Computed values

crystal & symmetry & case & theory & remark & work function [eV] \\
\hline
Ti₄AlSb & - & (110) thin film, about 10 Å thick (on the ordered crystal's own axes) & r²SCAN & - & 2.99 \\
(010) orthorhombic Ag₂CuAl₄ surface & Imm2, No. 44 & 5.8 Å film & PBEsol & doubtful: the cell's symmetry or starting geometry may have kept it from a lower structure & 4.45 \\